{"compound": "As2Nb5Si", "space_group": "I4/mcm, No. 140", "method": "r2SCAN", "V/N [Å^3/atom]": 16.3}
{"compound": "La2Na3PrTe6", "space_group": "C2/m, No. 12", "method": "r2SCAN+rVV10", "V/N [Å^3/atom]": 33.9}
{"compound": "MnPd5Sb", "space_group": "P4/mmm", "method": "r2SCAN", "V/N [Å^3/atom]": 16.7}
{"compound": "In3SnS6", "space_group": "P21/m", "method": "r2SCAN+rVV10", "V/N [Å^3/atom]": 21.6}
{"compound": "AsNbTe", "space_group": "Immm, No. 71", "method": "r2SCAN", "V/N [Å^3/atom]": 21.4}
{"compound": "AuBa2CaSr", "space_group": "P4/mmm, No. 123", "method": "r2SCAN", "V/N [Å^3/atom]": 49.8}
{"compound": "Co2Ge2Np", "space_group": "I4/mmm, No. 139", "method": "r2SCAN", "V/N [Å^3/atom]": 16.2}
{"compound": "BiTi", "space_group": "P63/mmc, No. 194", "method": "r2SCAN", "V/N [Å^3/atom]": 24.0}
{"compound": "GaIn3Mg12", "space_group": "P4/mmm, No. 123", "method": "r2SCAN", "V/N [Å^3/atom]": 21.7}
{"compound": "Ga4LaSr", "space_group": "Immm, No. 71", "method": "r2SCAN", "V/N [Å^3/atom]": 24.7}
{"compound": "Ba3Ti2S7", "space_group": "I4/mmm", "method": "r2SCAN", "V/N [Å^3/atom]": 24.3}
{"compound": "SrZn3", "space_group": "Pmmn", "method": "r2SCAN", "V/N [Å^3/atom]": 22.2}